DFT results

the Ti-Fe-Ga compound TiFe6Ga (space group Cmmm, No. 65) was studied in r²SCAN, where its E_form equals -0.12 eV atom⁻¹.
Within r²SCAN, Bi3(O2)(PO4)3 (space group C2, No. 5) is found to have an E_form of -1.87 eV atom⁻¹.
Hf2Ni2Pd2InAl (space group P-4m2) was studied in r²SCAN, where its E_form equals -0.62 eV atom⁻¹.
Within r²SCAN, Li2CeCu2S4 (lithium cerium copper sulfide) (space group C2/m, No. 12) is found to have an E_form of -1.26 eV atom⁻¹.
Within r2SCAN+U, K2TlNi3F12 (space group R-3m) is found to have an E_form of -2.33 eV atom⁻¹.
Within r²SCAN, MnPd2Au2 (space group C2/m) is found to have an E_form of -0.31 eV atom⁻¹.
Rb5RuO4F2 (space group Amm2, No. 38) was studied in r²SCAN, where its E_form equals -1.87 eV atom⁻¹.
Within r²SCAN, Mo4Co2C (molybdenum cobalt carbide) (space group Fd-3m, No. 227) is found to have an E_form of -0.01 eV atom⁻¹.
Within r²SCAN, Ga2GeO4F2 (space group Pnma, No. 62) is found to have an E_form of -2.28 eV atom⁻¹.
Within r²SCAN, CoAuSe2 (space group P63/mmc) is found to have an E_form of -0.26 eV atom⁻¹.
Mg2Ru5AlB2 (space group P4/mbm) was studied in r²SCAN, where its E_form equals -0.29 eV atom⁻¹.
Mg5Al7O16 (magnesium aluminum oxide) (space group P2/m, No. 10) was studied in r²SCAN, where its E_form equals -3.11 eV atom⁻¹.